Simulation summary

| formula | space group | functional | remark | ΔE_mix vs. Immm CsK2CdF5 and Immm CsRb2CdF5 [meV atom⁻¹] |
|---|---|---|---|---|
| CsRbKCdF5 | Imm2 | SCAN | doubtful: it includes the strain energy of another functional's geometry | 3.108 |